monoclinic Sr$_4$GeSeCl$_2$ (space group No. 10) by GGA-PBEsol -> lowest zone-center optical phonon frequency (negative if imaginary) 50.23 cm-1, R at 589 nm 24.87 %, n at 589 nm 2.565, extinction coefficient k at 589 nm 0.973, n at 193 nm 1.932, extinction coefficient k at 193 nm 1.081
orthorhombic Ba$_4$SrPbN$_2$Bi$_2$ (space group No. 65) by SOGGA -> lowest zone-center optical phonon frequency (negative if imaginary) -152.6 cm-1
In4AlP3As2 (space group I-4m2) by GGA-PBEsol -> lowest zone-center optical phonon frequency (negative if imaginary) 48.12 cm-1
orthorhombic GaCoV$_2$ (space group No. 71) by MACE-MPA-0 (machine-learned potential) (remark: doubtful: it relaxed to a cell whose proportions differ from the given one's by over 8%) -> lowest zone-center optical phonon frequency (negative if imaginary) 143.3 cm-1
Fe3Ir (space group Immm) by MACE-MPA-0 (machine-learned potential) -> lowest zone-center optical phonon frequency (negative if imaginary) 108.9 cm-1
GdNbS4 (space group C2/c) by SevenNet-l3i5 (machine-learned potential) -> lowest zone-center optical phonon frequency (negative if imaginary) 64.11 cm-1
monoclinic W$_5$V$_4$ (space group No. 12) by PET-OMat-S (machine-learned potential) -> lowest zone-center optical phonon frequency (negative if imaginary) 108.7 cm-1
V2Cu (space group Fmmm) by WC -> lowest zone-center optical phonon frequency (negative if imaginary) 120.7 cm-1